crystal, space group, system, method, remark, formation enthalpy [eV]
rhombohedral MgLaPd2, R-3m, "neutral lanthanum-site vacancy, 64-atom supercell, referenced to the pure elements", N12, doubtful: it includes the strain energy of another functional's geometry, 4.11
orthorhombic Na2PtTe2, Cmc21, "neutral tellurium-site vacancy (7-fold site), 30-atom supercell, referenced to the pure elements", r²SCAN+SOC, doubtful: it includes the strain energy of another functional's geometry, 2.67
hexagonal VNi7, P-6m2, "neutral nickel-site vacancy (site 2 of 3), 24-atom supercell, Ni-rich conditions", optB88-vdW, doubtful: it includes the strain energy of another functional's geometry, 1.40
orthorhombic Ti3GeN, Cmcm, "neutral nitrogen self-interstitial, 30-atom supercell, referenced to the pure elements", PBEsol, -, 0.04
Ta3CSe3, -, "neutral selenium-on-carbon antisite in a sheet, 28-atom supercell, referenced to the pure elements", PBEsol, -, 2.96
TaMoIr2Co4, Amm2, "neutral Ir-on-Mo antisite, 32-atom cell, from the pure elements", PET-OMat-S (machine-learned potential), -, 0.98
beta-tellurium monoiodide, -, "neutral iodine-on-tellurium antisite (3-fold site), 24-atom supercell, I-rich conditions", HSE06+D3(BJ), doubtful: it includes the strain energy of another functional's geometry, 0.24
rhombohedral Zr2TiMoC4, R3m, "neutral zirconium-site vacancy (site 2 of 2), 32-atom supercell, referenced to the pure elements", r2SCAN, -, 7.60
monoclinic Bi2Sb2SeTe5, C2/m, "neutral antimony-on-tellurium antisite (next to 3 Bi), 40-atom supercell, referenced to the pure elements", PBEsol+D3(BJ), doubtful: it includes the strain energy of another functional's geometry, 1.01
cubic CoAgAl2, Fm-3m, "neutral cobalt-on-silver antisite, 32-atom supercell, referenced to the pure elements", mBEEF, doubtful: it includes the strain energy of another functional's geometry, -1.43
Ga4AsSb3, P-4m2, "neutral Sb-on-As antisite, 32-atom cell, from the pure elements", HSE06, doubtful: it includes the strain energy of another functional's geometry, 0.29
TiNi9Si2, P4/mmm, "neutral Ni vacancy (site 2 of 4), 48-atom cell, from the pure elements", MACE-MPA-0 (machine-learned potential), -, 1.33
tetragonal SrRh2SiAs, I4mm, "neutral hydrogen interstitial, 25-atom supercell, referenced to the pure elements", r²SCAN+SOC, doubtful: it includes the strain energy of another functional's geometry, 0.54
rhombohedral Sc4Ru2GaSn, R-3m, "neutral tin-site vacancy, 32-atom supercell, referenced to the pure elements", r²SCAN+SOC, doubtful: it includes the strain energy of another functional's geometry, 1.36
tetragonal MgLa2Pd3As4, P-4m2, "neutral lanthanum-site vacancy, 40-atom supercell, referenced to the pure elements", r²SCAN+SOC, doubtful: it includes the strain energy of another functional's geometry, 3.86
trigonal HfPtS2Se2, P-3m1, "neutral platinum-on-selenium antisite, 24-atom supercell, referenced to the pure elements", r²SCAN+rVV10, -, 1.76
tetragonal Pb6CdTe7, I4/mmm, "neutral tellurium-site vacancy (site 2 of 4), 28-atom supercell, referenced to the pure elements", PBEsol, -, 2.02
monoclinic SrCa3Zn, Cm, "neutral zinc-on-strontium antisite (12-fold site), 30-atom supercell, referenced to the pure elements", HSE06, doubtful: it includes the strain energy of another functional's geometry, 0.51
tetragonal CaMgGe, P4/nmm, "neutral germanium self-interstitial, 48-atom supercell, referenced to the pure elements", PBEsol, -, 1.27
monoclinic Cd8S3Se3Te2, Pm, "neutral selenium-on-sulfur antisite (site 1 of 2), 32-atom supercell, referenced to the pure elements", HSE06, doubtful: it includes the strain energy of another functional's geometry, 0.03
triclinic PbCd2Hg2Se5, P1, "neutral cadmium-site vacancy (site 1 of 2), 30-atom supercell, referenced to the pure elements", PBEsol, -, 2.46
monoclinic ordered W1.5Mo0.5C, P2/m, "neutral tungsten-site vacancy (site 1 of 3), 36-atom supercell, referenced to the pure elements", PBEsol, -, 2.53
rhombohedral Sc4Ir2In, R-3m, "neutral indium-site vacancy, 49-atom supercell, referenced to the pure elements", r²SCAN+SOC, -, 1.43
monoclinic Pb3CdSnS5, Cm, "neutral hydrogen interstitial, 30-atom supercell, referenced to the pure elements", PBEsol, -, 1.21
orthorhombic ordered Ge0.25Si0.75, Pmm2, "neutral silicon-site vacancy (next to 1 Ge and 3 Si), 32-atom supercell, Ge-rich conditions", r2SCAN, -, 3.75
In2AlAsSb2, Pm, "neutral In-on-Al antisite (next to 2 As and 2 Sb), 24-atom cell, from the pure elements", r2SCAN, -, 0.09
rhombohedral HfSeH2, R-3m, "neutral lithium interstitial, 32-atom supercell, referenced to the pure elements", MACE-MPA-0+D3(BJ) (machine-learned potential), -, -1.93
monoclinic Sn2Ge6Se7Te, Pm, "neutral germanium-site vacancy (site 3 of 6), 32-atom supercell, referenced to the pure elements", rVV10, "doubtful: the cells may differ in a second way, such as a distortion that only some of them made, so their differences needn't come from the stated change", 1.15
hexagonal NaCaLuH6, P-6, "neutral sodium-on-calcium antisite, 54-atom supercell, referenced to the pure elements", PBEsol, -, 3.59
ZrTi3N, Pm-3m, "neutral Zr-on-Ti antisite, 40-atom cell, from the pure elements", PBEsol, -, 0.24
Ra2ScPtO6, Fm-3m, "neutral O vacancy, 40-atom cell, from the pure elements", LDA, doubtful: it includes the strain energy of another functional's geometry, 3.12
trigonal La3RhAg2In3, P31m, "neutral lanthanum-site vacancy, 27-atom supercell, referenced to the pure elements", r2SCAN, -, 2.76